First-principles data

When Sb at the Σ11 (332)[1-10] STGB in bcc Mo (solute swapped for a Mo atom 3.8 Å from the plane of the boundary, one per 0.93 nm² of boundary area) is calculated with r2SCAN (remark: this method missed its lab check), the solute segregation energy, referenced to a substitutional site in bulk Mo (negative values favour segregation) is -0.29 eV.